1. manganese zinc gallium oxide MnZnGa4O8 [F-43m, #216]: BLYP (remark: doubtful: it includes the strain energy of another functional's geometry) excess enthalpy over a mechanical mixture of Fd-3m ZnGa2O4 and Fd-3m MnGa2O4 -0.836 meV atom⁻¹